Compound, Space group, Case, Method, Remark, Result
Ta₃Mo₅, "Im3̄m, No. 229", on the lattice of V3Mo5, r2SCAN+SOC, -, density of states within about 0.2 eV of the Fermi energy 0.434 states/eV per atom
Mg₂CdSc₆In₃, "C2/m, No. 12", -, r²SCAN, -, wavenumber of the lowest-lying optical phonon at the Brillouin zone centre (negative if imaginary) 58.48 cm^-1
NbTiSi₂, "Pmn2₁, No. 31", -, LDA, doubtful: it includes the strain energy of another functional's geometry, formation energy -0.74 eV per atom
Zn₅SSe₄, "R3m, No. 160", -1.2% biaxial strain in the (11-20) plane, GGA-PBEsol, -, wavenumber of the lowest-lying optical phonon at the Brillouin zone centre (negative if imaginary) 37.26 cm^-1